First-principles data

When GaN (wurtzite), Li content 12.5% and Ti content 25% of cation sites (fully relaxed, one Ga30Ti12Li6N48 SQS, uniform switching through the layered hexagonal (P6_3/mmc) structure) is calculated with r2SCAN+rVV10 (remark: not checked against measurements), the ferroelectric switching barrier is 171.0 meV per formula unit, the energy of the switched state relative to the initial state, with the dopant sites unchanged is -5.1 meV per formula unit and the spontaneous polarisation along c, taken as half the switched charge is 122.4 μC/cm2.